DFT results

Zn2SnO4 (P4122) with Mo on 3.12% of the Zn sites (7.7×10²⁰ cm⁻³), periodic array of neutral dopants, site beside 6 O, at the undoped r2SCAN lattice, no spin-orbit coupling / TASK on r2SCAN geometries (remark: the same calculation in HSE06 missed its lab check) / BM shift (undoped host, RBA, same electron density n): 0.881 eV / optical mass for the same number of electrons added to the frozen bands of the undoped host: 0.416 m0 / unscreened plasma energy of the undoped host in the rigid-band approximation at the same electron concentration: 1.60 eV
interstitial Al in amorphous GeSe, charge q = +3, E_F − E_VBM = E_g/2, mean of the per-cell minimum-energy sites / r2SCAN (remark: not checked against measurements; a learned potential made the glass) / heat of solution relative to bulk Al: -0.09 eV / solution energy (atomic Al reference): -3.68 eV